When Nb4WO13 (P1) (compare: mixture) is calculated with LDA against the same mixture relaxed again, the formation energy with respect to competing phases (LDA) is 1 meV atom⁻¹.

We ran LDA against the same mixture relaxed again on magnesium indium oxide (MgIn2O4) (P4_122) (compare: mixture) and found that its formation energy with respect to competing phases (LDA) is 34 meV atom⁻¹.

We ran LDA against the same mixture relaxed again on KNaCaLu4O8 (P21/m) (compare: mixture) and found that its formation energy with respect to competing phases (LDA) is 51 meV atom⁻¹.